{"formula": "CuYBC", "sg": "P4/nmm, #129", "case": "(100) face, 8.9 Å thick", "xc": "HSE", "theoretical band gap [eV]": 0.00}
{"formula": "SnVGe", "sg": "P3_212, #153", "xc": "PBEsol+SOC", "magnetic moment [μB/atom]": 0.10}
{"formula": "SnS", "sg": "P4/nmm, #129", "case": "(001) face, 11.5 Å thick", "xc": "HISS+SOC", "theoretical band gap [eV]": 1.56, "observed": "bulk SnS (orthorhombic, Pnma): band gap = 1.08 eV (single crystal, 300 K, indirect, optical absorption)"}
{"formula": "Hf3Si2", "sg": "P4/mbm", "case": "Au substituting for Hf (4-fold site), 1 in 24", "xc": "r2SCAN+SOC", "remark": "doubtful: it includes the strain energy of another functional's geometry", "substitution energy [eV]": 0.95}
{"formula": "Ir3Ba2O9", "sg": "I23, #197", "case": "Ru_Ir, substitution level 1/6", "xc": "GGA-PBEsol", "density of states within about 0.4 eV of the Fermi level [states/eV per atom]": 0.547}
{"formula": "HgPb2O2Cl2", "sg": "C2/m, #12", "case": "(010) face, 3.9 Å thick", "xc": "HSE", "ionization potential [eV]": 6.71}
{"formula": "VLiRb2F6", "sg": "Fm-3m, #225", "case": "Co_V, substitution level 1/4", "xc": "r²SCAN", "remark": "doubtful: the average over energy may be far from the value at the Fermi level itself, and can even change the other way", "density of states within about 0.4 eV of the Fermi level [states/eV per atom]": 0.421, "spin polarisation near the Fermi level [%]": 49.75}
{"formula": "AlGa2PAs2", "sg": "Imm2, #44", "case": "(010) face, 17.8 Å thick", "xc": "HSE", "mean distance to the nearest neighbour [Å]": 2.393, "distance between the film's outermost nuclei [Å]": 16.29, "shortest distance between two atoms [Å]": 2.336}